First-principles data

Task: estimate the PBEsol ΔSCF on HSE06 geometries result for a Zr atom (bonded to 6 O at 2.05 to 2.26 Å and 1 Si at 2.83 Å; 4.0 Å from the defect's centre; 1.4 Å into the orthorhombic Hf0.5Zr0.5O2 from the interface) at an O vacancy with added H (charge -1; 0.3 Å into the amorphous SiO2 from the interface) in a stack of amorphous SiO2 with an orthorhombic Hf0.5Zr0.5O2(100) overlayer (remark: atoms' shifts narrowly missed their lab check; one small model of the interface; the alloy is an ordered stand-in; atoms move off their sites).
Answer: zirconium 3d binding-energy shift relative to the mean line inside defect-free orthorhombic Hf0.5Zr0.5O2 -0.38 eV, ground-state part of the Zr 3d core-level binding-energy shift vs. the average line in pristine orthorhombic Hf0.5Zr0.5O2 -0.22 eV and Zr 3d final-state shift relative to the mean line of the defect-free orthorhombic Hf0.5Zr0.5O2 interior -0.16 eV

Task: estimate the HSE06 ΔSCF result for a Zr atom (bonded to 5 O at 1.98 to 2.14 Å; 2.2 Å from the defect's centre; 1.0 Å into the amorphous ZrO2 from the interface) at an O vacancy (charge +2; 0.1 Å into the amorphous Al2O3 from the interface) in a stack of amorphous ZrO2 on amorphous Al2O3 (remark: atoms' shifts narrowly missed their lab check; one small model of the interface; includes a wider rearrangement of the stack; atoms move off their sites; the defect has rebonded away from its first site).
Answer: defect-induced shift in the Zr 3d binding energy of the same atom 0.55 eV